First-principles data

We ran r2SCAN+rVV10 on a free-standing (-111) film of 6 cation layers cut from monoclinic (P21/c) ZrO2 (2×1 cell, bare, doped with 1 Si for Zr per 89 Å² cell, dopants in the second cation layer) (remark: not checked against measurements) and found that its solution energy with α-cristobalite consumed and monoclinic ZrO<sub>2</sub> released is 2.076 eV per Si and its change in vacuum-level offset upon doping (face nearer the dopants minus far face) is -0.06 eV.
When a free-standing (001) film of 6 cation layers cut from antipolar orthorhombic (Pbca) HfO2 (indexed on a 10.0 × 5.2 × 5.0 Å cell, bare, doped with 1 Si for Hf per 52 Å² cell, dopants in the second cation layer) is calculated with one-shot HSE06 on r2SCAN+rVV10 orbitals and geometries (remark: not checked against measurements; includes a lasting rearrangement of the host), the solution energy with α-cristobalite consumed and monoclinic HfO<sub>2</sub> released is 0.891 eV per Si.